Computed values

Calculations on a Ga atom (bonded to 4 O; 2.65 Å from the defect) at interstitial H (charge +1; as a hydroxyl; nearest metals Zn at 2.5 Å, Ga at 2.5 Å, Zn at 2.5 Å, Ga at 2.7 Å and Zn at 3.0 Å) in amorphous InGaZnO4 of low density (5.53 g/cm³) with LAK on r2SCAN geometries (remark: such values missed their lab check; a learned potential made the glass; the sign means little, as η is near 1) yield a C_Q(⁷¹Ga) of 21.4 MHz. Calculations on an isolated pair of neutral Cl and Lu atoms (lowest electronic state found, positive if the Lu end is positive) with scalar-relativistic r2SCAN yield a dipole at 0.7 Å internuclear separation of 1.90 D, a dipole at 0.8 Å internuclear separation of 1.95 D, a dipole at 0.9 Å internuclear separation of 0.55 D, a dipole at 1 Å internuclear separation of 0.19 D, a dipole at 1.1 Å internuclear separation of -1.18 D and a dipole at 1.2 Å internuclear separation of -1.00 D. Calculations on bismuth-doped ZrO2 in the polar Pca2_1 phase, Bi on 18.8% of cation sites with compensating V_O on 4.69% of O sites (zero external stress, random alloy modelled by one Zr26Bi6O61 SQS) with r2SCAN+rVV10 (remark: a more distorted form of the stress-free polar phase is lower) yield an average Bader charge per Bi atom of 1.96 e, an average Bader charge per Zr atom of 2.68 e and an average Bader charge per O atom of -1.33 e. With transition-state theory on rev-vdW-DF2//r2SCAN+rVV10, we obtain for the reaction [C2H3O2]* + Mo(cht)(CO)3 → [C2H3O2]Mo(cht)(CO)2* + CO (Mo(cht)(CO)3 = tricarbonyl(cycloheptatriene)molybdenum) at a full inhibitor layer of acetic acid (bound by AcOH + OH* → C2H3O2* + H2O; 3.4 per nm²) on amorphous SiO2 film surface with an areal OH density of 4.1/nm² (1.45 nm² periodic slab, gas held at 10 Pa) (remark: not checked against measurements; an unconfirmed saddle; one patch of a glass that a learned potential made; the slab has a lower form; with estimated vibrations) a log10 of the net turnover frequency in s⁻¹ at 150 °C, neglecting competing reactions of -12.3, a log10 of the net turnover frequency in s⁻¹ at 250 °C, neglecting competing reactions of -10.1 and a log10 of the net turnover frequency in s⁻¹ at 350 °C, neglecting competing reactions of -8.6. With DFT-r2SCAN, we obtain for an O atom (bonded to 4 In; 2.86 Å from the defect) at an O vacancy (charge +2; the missing O was bonded to 3 In and 1 Zn; nearest metals Zn at 2.1 Å, In at 2.4 Å, In at 2.7 Å, In at 2.8 Å and Ga at 3.2 Å) in amorphous phase of In-Ga-Zn-O with 4:1:1 cation stoichiometry (remark: not checked against measurements; a learned potential made the glass; includes a lasting rearrangement of the glass; without the cell's charged background, about 0.2 eV higher per unit of positive charge; with the core hole its sign may differ) an O 1s binding energy shift without final-state effects, relative to the O average in the defect-free film of -0.09 eV and a defect-induced initial-state shift in the O 1s binding energy of the same atom of 0.07 eV. Calculations on N trapped at a vacancy of Al in IrAl [Pm-3m] (N next to 3 Al and 2 Ir, including the vacancy's formation, N taken from NH3 with release of H2, removed Al referred to the pure element) with r2SCAN+rVV10 on rescaled r2SCAN geometries (remark: not checked against measurements; the real crystal is probably full of vacancies, unlike this ideal one) yield a solution energy without ZPE correction of 5.59 eV and an E_sol incl. r2SCAN ZPE of 5.18 eV. Calculations on a parallel bilayer of WS2 with its upper layer shifted 1/6 of the cell's long diagonal from AbA AbA stacking (under a vertical pressure of 4 GPa, sites lettered from the bottom, anions in capitals, AbA BcB is at 1/3) with r2SCAN+rVV10 (remark: not checked against measurements) yield a GSFE (enthalpy) w.r.t. AbA BcB stacking of 110.50 meV per unit cell, a van der Waals gap (distance between facing atomic planes) of 3.108 Å and an electrostatic potential jump from the vacuum below to the vacuum above of -20.4 mV. Calculations on the reaction Ru(tmm)(CO)3 → Ru(tmm)(CO)2* + CO (Ru(tmm)(CO)3 = tricarbonyl(trimethylenemethane)ruthenium) on amorphous HfO2 film surface with an areal OH density of 6.7/nm² (1.19 nm² periodic slab, gas held at 10 Pa) with transition-state theory on optB88-vdW//r2SCAN+rVV10 (remark: r2SCAN+rVV10 missed its lab check on sticking probabilities; one patch of a glass that a learned potential made; with estimated vibrations) yield an Ea(from adsorbed state, 250 °C) in the Arrhenius rate law of 1.50 eV, a log10 of the rate constant from the adsorbed state in s⁻¹ at 250 °C of -1.8, a common logarithm of the rate coefficient for the reverse process (per second) at 250 °C of 9.4 and a log10 of the reactive sticking probability at 250 °C of -10.8. With r2SCAN+rVV10 with HSE06 band edges, we obtain for the Cr interstitial in molybdenite (molybdenum disulfide) [P63/mmc] (remark: a lower state may be missing; a charge may not be stable; a further charge may be stable) a highest stable charge q of 2 e. With DFT-r2SCAN, we obtain for tetragonal HfO2:Ge (P42/nmc, Ge at 18.8% of cations) (zero external stress, random alloy modelled by one Hf26Ge6O64 SQS) (remark: not checked against measurements; the tetragonal cell is distorted, and is tetragonal only on average) a smallest of the three pseudocubic lattice parameters of 4.982 Å, a length of the middle pseudocubic axis of 5.038 Å and a longest pseudocubic lattice parameter of 5.279 Å. With r2SCAN+rVV10, we obtain for planar-constrained hexagonal h-GaN with 41.7% of the cations replaced by Gd (zero external stress, random alloy modelled by one Ga28Gd20N48 SQS) an average Bader charge per Ga atom of 1.58 e, an average Bader charge per Gd atom of 1.91 e and an average Bader charge per N atom of -1.72 e. Calculations on the reaction Ru(C6H6)(chd)* + O* → Ru(cyclo[CCHCHCHCHCH])(chd)* + OH* on Ru(0001) (chd: 1,3-cyclohexadiene) with harmonic transition-state theory on optB88-vdW//rev-vdW-DF2 (remark: the same calculation in rev-vdW-DF2 missed its lab check on barriers) yield a log10 of the forward rate constant in s⁻¹ at 200 °C, per site at unit coverages of -1.9, a log10 of the forward rate constant in s⁻¹ at 300 °C, per site at unit coverages of 0.6, a log10 of the forward rate constant in s⁻¹ at 400 °C, per site at unit coverages of 2.5 and a base-10 logarithm of the per-site reverse rate constant in s⁻¹ at 300 °C and unit coverages of -14.8. Calculations on the Rh(fcc)/Mo(bcc, 4 ML)/Rh(fcc) stack in the (111)/(110)/(111) orientation (bottom-up layer order, 6:5:6 surface meshes in the common cell, largest strain 3%, in-plane misorientation of close-packed rows 19° between layers 1 and 2 and 19° between layers 2 and 3, twinned electrodes) with DFT-r2SCAN (remark: an idealized interface; a lower structure may exist) yield a net Bader charge per unit area of the lower Rh of -4.2 e/nm², a net charge per unit area of the Mo from Bader analysis of 8.4 e/nm² and a net Bader charge per unit area of the upper Rh of -4.2 e/nm². Calculations on substitutional Mg on the Ti site in tetragonal lead titanate with r2SCAN with HSE06 band edges + a polaron self-interaction correction yield a zero-phonon energy for electron capture at a centre of charge -1 of 2.77 eV, a lattice relaxation energy for electron capture by the -1 charge state of 0.82 eV, a mean phonon energy ħω for electron capture at q = -1 of 44 meV, a lower-bound Huang-Rhys factor for capture of an electron by the defect with charge -1 of 18.6, a classical electron capture barrier for charge state -1 of 1.17 eV and a PL FWHM (300 K, electron capture, initial charge -1) of 0.54 eV. With HSE06 (relaxed in HSE06), we obtain for oxygen vacancy (V_O) in amorphous indium gallium oxide with In:Ga = 3:1 (sample-averaged value) (remark: a learned potential made the glass; not checked against measurements; the RPA puts such levels lower in energy; some of its traps are shallow in r2SCAN, and may ionise in a larger cell) an EC − ε(+2/0) with each charge state at its lowest-energy site of -0.47 eV. With PBE0-D3(BJ)//ωB97X-D3(BJ), we obtain for the gas-phase dissociation Ni(EtCp) → Ni + EtCp (remark: not checked against measurements) a bond dissociation energy D_0 of 2.57 eV. With RPBE + harmonic transition-state theory on rescaled rev-vdW-DF2 geometries and vibrations, we obtain for C out-diffusion at the Al/Sc-terminated Al3Sc(111) surface (θ_C = 1.1 nm⁻², IS: lowest subsurface minimum at depth ≤ 2.15 Å, FS: lowest on-surface minimum) (remark: not checked against measurements) a lg(k/s⁻¹) at 200 °C of 1.1, a lg(k/s⁻¹) at 300 °C of 3.2 and a lg(k/s⁻¹) at 400 °C of 4.7. With HSE06//r2SCAN+rVV10, we obtain for initially bare Si(100), with buckled dimers (p(2×2)), after adsorbing 3.4 HBr per nm² (1.18 nm² cell) (remark: r2SCAN+rVV10 missed its lab check on level shifts) a vacuum-level shift ΔE_vac from the unmodified surface, with the slab-interior potential as reference of 0.30 eV. Calculations on the first transition state in the aqueous cleavage of the Y-O bond of YF2(H2O)-OY(OH)2(H2O) (a cluster model of Y2O3) by H2O2 (keeping its O-O bond) (3 further explicit waters, etchant at 1 mol/L, a path on which the metal first binds the new group; at this point: Y-O forms and H transfer) with ωB97M-V/SMD//B3LYP-D4 yield a Wiberg bond order between the central Y and the leaving O of 0.42, a q_IAO(central Y) of 1.56 e, a q_IAO(leaving O) of -0.85 e and a WBI of the forming Y–O bond of 0.06. With RPBE//r2SCAN+rVV10, we obtain for the reaction Ni* + 2 Cl* + C2H6(g) → Ni vacancy + NiCl(C2H5)(g) + HCl(g) at a top Ni atom (originally bonded to 5 Cl) on NiCl2(10-14) surface (surface area of 1.44 nm² per cell) (remark: r2SCAN+rVV10 missed its lab check on which materials etch; another spin state is close in energy; its electronic state is in doubt) an overall reaction energy, normalized per atom removed of 2.75 eV. With rev-vdW-DF2, we obtain for adsorbed HCHO on the Si-terminated (011) surface of MnP-type RhSi (axis convention b < a < c) (remark: this method missed its lab check on binding energies) an adsorption Gibbs free energy ΔG_ads(T, p) at T = 200 °C and p = 10 Pa, harmonic approximation of -0.31 eV, an adsorption Gibbs free energy ΔG_ads(T, p) at T = 300 °C and p = 10 Pa, harmonic approximation of -0.05 eV and an adsorption Gibbs free energy ΔG_ads(T, p) at T = 400 °C and p = 10 Pa, harmonic approximation of 0.21 eV. With r2SCAN+rVV10, we obtain for the reaction SiMe3(NMe2) → C5H14NSi* + H* (by C-H scission; SiMe3(NMe2) = (dimethylamino)trimethylsilane) on clean CoSi2(111) surface with Si-Co-Si trilayer termination (A = 1.10 nm² per cell) a partial charge of the reacting Si atom at the transition state from Bader analysis of 0.55 e, a partial charge of the reacting C atom at the transition state from Bader analysis of 0.61 e and a partial charge of the reacting H atom at the transition state from Bader analysis of -0.25 e. Calculations on the second intermediate in the aqueous cleavage of the Ge-O bond of Ge(OH)F2-OGe(OH)3 (a cluster model of GeO2) by acid hydrolysis with H3O⁺ (3 further explicit waters, etchant at 1 mol/L, associative path; at this point: adduct) with B3LYP-D4/C-PCM yield a d(Ge–O) for the bond to the leaving group of 1.833 Å. With r2SCAN+rVV10, we obtain for the etch reaction MnCl2(s) + 2 Hhfac(g) → Mn(hfac)2(g) + 2 HCl(g) of bulk MnCl2 [R-3m] an overall reaction energy, normalized per atom removed of 1.83 eV. Calculations on the etch reaction ScF3(s) + 3 HBr(g) → ScBr3(g) + 3 HF(g) of bulk ScF3 crystal [Pm-3m] with ωB97M-V//r2SCAN+rVV10 (remark: only r2SCAN+rVV10 has a lab check's verdict) yield an overall reaction energy, normalized per atom removed of 4.14 eV. With CCSD(T)//ωB97X-D3(BJ), we obtain for the gas-phase dissociative electron attachment e⁻ + GaMe3 → GaMe2 + CH3⁻ (remark: not checked against measurements) a thermodynamic threshold energy at 0 K of 3.21 eV. Calculations on the reaction NMe3 → C3H8N* + H* (by C-H scission; NMe3 = trimethylamine) on clean (111) surface of copper (0.88 nm² periodic slab, gas held at 10 Pa) with transition-state theory on r2SCAN+rVV10 (remark: this method missed its lab check on sticking probabilities) yield an Ea(from adsorbed state, 250 °C) in the Arrhenius rate law of 1.05 eV, a log10 of the pre-exponential factor for the reaction from the adsorbed state in s⁻¹ at 250 °C of 13.6, a log10 of the rate constant from the adsorbed state in s⁻¹ at 250 °C of 3.5, a common logarithm of the rate coefficient for the reverse process (per second) at 250 °C of 8.6 and a log10 of the reactive sticking probability at 250 °C of -4.1. With optB88-vdW//rev-vdW-DF2, we obtain for the reaction RhF6(g) + 3 [AlH(CH3)2]2(g) → Rh(s) + 1/2 Al(CH3)3(g) + 5 Al(CH3)2F(g) + 1/2 Al(CH3)F2(g) + 3 H2(g) (remark: this method missed its lab check, putting depositions too far uphill) an electronic energy change of the reaction, ΔE of -13.83 eV, a reaction Gibbs energy at 200 °C with all gaseous species at partial pressures of 1 bar of -17.82 eV, a reaction Gibbs energy at 300 °C with all gaseous species at partial pressures of 1 bar of -18.59 eV and a reaction Gibbs energy at 400 °C with all gaseous species at partial pressures of 1 bar of -19.37 eV. With transition-state theory on HSE06-D3(BJ)//r2SCAN+rVV10, we obtain for the reaction [C4H9S]* + MoCl5 → Cl* + [C4H9S]MoCl4 at a full inhibitor layer of butanethiol (bound by BuSH + OH* → C4H9S* + H2O; 3.0 per nm²) on hydroxylated ZrO2(-111) in the monoclinic phase, with 4.5 bridging OH/nm² (1.33 nm² periodic slab, gas held at 10 Pa) (remark: not checked against measurements; in the adsorbed product the ligand only bridges to the surface; no saddle was found; the products lie above the transition state; with estimated vibrations) a log10 of the net turnover frequency in s⁻¹ at 250 °C, neglecting competing reactions of -1.7, a log10 of the net turnover frequency in s⁻¹ at 400 °C, neglecting competing reactions of 2.8 and a log10 of the net turnover frequency in s⁻¹ at 550 °C, neglecting competing reactions of 4.0. With harmonic transition-state theory on optB88-vdW//rev-vdW-DF2, we obtain for the reaction CN* → C* + N* on Si-terminated TiSi(210) (axes b < c < a) (remark: the same calculation in rev-vdW-DF2 missed its lab check on barriers) a log10 of the forward rate constant in s⁻¹ at 200 °C of -2.9, a log10 of the forward rate constant in s⁻¹ at 300 °C of -0.1 and a log10 of the forward rate constant in s⁻¹ at 400 °C of 1.9. With DFT-HSE06, we obtain for an O vacancy with 2 added F atoms near the amorphous Al2O3/bixbyite In2O3(001) interface (depth into In2O3 (bixbyite) from interface 1: 0.0 Å) (remark: one site in one model; not checked against measurements) an energy of the passivation reaction (products minus reactants), with the atomic chemical potential set by F2 molecules and EF at the centre of the gap of bixbyite In2O3 of -6.57 eV and a passivation reaction energy (negative if exothermic) from 2 HF, releasing H2 (Fermi level at mid-gap of bixbyite In2O3) of -0.76 eV. With PBEsol ΔSCF on r2SCAN+rVV10 geometries, we obtain for a Cl atom (bonded to Al of the surface; Cl-surface Al 2.12 Å) of reacted SiH2Cl2 (split into SiH2 (on O) and 2 × Cl (on Al)) on bare α-Al2O3(0001) (coverage 0.73 per nm²) (remark: its lab check passed, but had no case like this; other products may be lower) a Cl 2p3/2 core-electron binding energy (CEBE) from the adsorbate-free substrate's vacuum level on a scale anchored to one measured line of 203.49 eV.